Computed values

hybrid DFT (HSE06) gives BaSi(BO<sub>3</sub>)<sub>2</sub> (space group R-3) a computed electronic band gap of 6.68 eV. DFT (r2SCAN) predicts that BaRh<sub>2</sub>Si (space group Pmmn) has a computed electronic band gap of 0.00 eV. hybrid DFT (HSE06) predicts that Al<sub>2</sub>O<sub>3</sub> (space group P2<sub>1</sub>/m) has a computed electronic band gap of 5.65 eV. In the lab, Al2O3 (phase not stated) shows a band gap of 9.2 eV. hybrid DFT (HSE06) gives PbCoOsO<sub>6</sub> (space group P312) a computed electronic band gap of 0.68 eV. r2SCAN+rVV10 predicts that RbGa<sub>2</sub>Bi<sub>2</sub> (space group I4/mmm) has a computed electronic band gap of 0.00 eV. hybrid DFT (HSE06) gives double perovskite Ca<sub>3</sub>TeO<sub>6</sub> a computed electronic band gap of 5.45 eV. DFT (r2SCAN) predicts that Ba<sub>2</sub>(BO<sub>3</sub>)Cl (space group P-3m1) has a computed electronic band gap of 3.88 eV. hybrid DFT (HSE06) gives NaNd3GeS7 (space group P63) (remark: 4f levels left out) a computed electronic band gap of 2.92 eV. hybrid DFT (HSE06) predicts that GdYCu<sub>2</sub>O<sub>2</sub>S<sub>2</sub> (space group P4mm) has a computed electronic band gap of 2.74 eV. hybrid DFT (HSE06) predicts that Ca<sub>2</sub>OsIO<sub>6</sub> (space group C2/m) has a computed electronic band gap of 1.10 eV. hybrid DFT (HSE06) gives Ca<sub>2</sub>SnS<sub>4</sub> (space group Pnma) a computed electronic band gap of 3.44 eV. Measurements on Ca2SnS4 (orthorhombic) find a band gap of 2.32 eV. DFT (r2SCAN) gives YScRuPd (space group F-43m) a computed electronic band gap of 0.00 eV. r2SCAN+rVV10 gives C12H6N2O4Pb (space group Pmn21) a computed electronic band gap of 2.25 eV. hybrid DFT (HSE06) gives LiCeOS (space group P4/nmm) a computed electronic band gap of 2.90 eV. DFT (r2SCAN) gives Y<sub>2</sub>MnPt<sub>3</sub>Ga<sub>4</sub> (space group P-4m2) a computed electronic band gap of 0.00 eV. hybrid DFT (HSE06) gives FrEuPS4 (space group P21/m) a computed electronic band gap of 2.10 eV. DFT (r2SCAN) predicts that Y<sub>2</sub>Ge (space group Cmcm) has a computed electronic band gap of 0.00 eV. hybrid DFT (HSE06) predicts that KVS<sub>2</sub> (space group C2/c) has a computed electronic band gap of 1.95 eV. hybrid DFT (HSE06) predicts that ternary skutterudite Ge3Ir2S3 (space group R-3) has a computed electronic band gap of 1.59 eV. hybrid DFT (HSE06) predicts that SrAg2MnV2O8 (space group C2/c) has a computed electronic band gap of 2.92 eV. DFT (r2SCAN) predicts that La<sub>8</sub>Co<sub>2</sub>In (space group C2/m) has a computed electronic band gap of 0.00 eV. hybrid DFT (HSE06) gives K2Li2PuO4 (space group C2/m) a computed electronic band gap of 3.44 eV. DFT (r2SCAN) gives LaIr<sub>2</sub>Zn<sub>2</sub> (space group P4/mmm) a computed electronic band gap of 0.00 eV. hybrid DFT (HSE06) predicts that Cs<sub>5</sub>OsO<sub>6</sub> (space group C2/m) has a computed electronic band gap of 1.24 eV.